[r2SCAN] ordered Sn1.5Ge1.5N4 [R-3m, No. 166] (remark: without LO-TO splitting): highest Γ-point phonon frequency = 818 cm-1
[PBEsol] In2Al2P3As [P-4m2] (remark: without LO-TO splitting): highest Γ-point phonon frequency = 413 cm-1
[r2SCAN] In2CaO4 [Cmcm, No. 63], biaxially strained by +1.5% in the (100) plane, cell otherwise fixed (remark: without LO-TO splitting): highest Γ-point phonon frequency = 600 cm-1
[PBEsol] GaRh2Ti [P4/mmm, No. 123] (remark: without LO-TO splitting): highest Γ-point phonon frequency = 271 cm-1
[HSE06] InBaSr2 [P4mm, No. 99] (remark: without LO-TO splitting): highest Γ-point phonon frequency = 97 cm-1
[rVV10] HfSTe [P-3m1, No. 164] (remark: without LO-TO splitting): highest Γ-point phonon frequency = 291 cm-1
[PBEsol] NbTa2VC4 [P4/mmm, No. 123] (remark: without LO-TO splitting): highest Γ-point phonon frequency = 759 cm-1
[PET-OMat-S (machine-learned potential)] half-Heusler FeTaSb (remark: without LO-TO splitting): highest Γ-point phonon frequency = 259 cm-1
[HSE06] SrRuTeO6 [P312], -2.4% uniaxial strain along [0001], other dimensions held (remark: without LO-TO splitting): highest Γ-point phonon frequency = 705 cm-1
[PBEsol] ordered Mg0.75Hg0.25Se [Cmmm, No. 65] (remark: without LO-TO splitting): highest Γ-point phonon frequency = 294 cm-1
[SevenNet-0 (machine-learned potential)] LaCoIrGe2 [I-4m2] (remark: without LO-TO splitting): highest Γ-point phonon frequency = 220 cm-1
[r2SCAN] Cu2HgPbSSe3 [Cm] (remark: without LO-TO splitting): highest Γ-point phonon frequency = 271 cm-1
[PBEsol] GeSiC [P3m1, No. 156], under uniaxial strain of -1% in the [0001] direction (remark: without LO-TO splitting): highest Γ-point phonon frequency = 730 cm-1
[HSE12] Zn4MgSe2Te3 [R3m, No. 160], under uniaxial strain of +2% in the [1-100] direction (remark: without LO-TO splitting): highest Γ-point phonon frequency = 302 cm-1
[HSE06] NbYO4 [P2/c, No. 13], under uniaxial strain of +1.2% in the [100] direction (remark: without LO-TO splitting): highest Γ-point phonon frequency = 820 cm-1 [measured: unstrained NbYO4 (M fergusonite (monoclinic), C2/c): highest zone-centre phonon 815 cm⁻¹ (powder, Raman-active modes only, Raman spectroscopy)]
[PBEsol] W2VZrN2 [Amm2, No. 38] (remark: without LO-TO splitting): highest Γ-point phonon frequency = 731 cm-1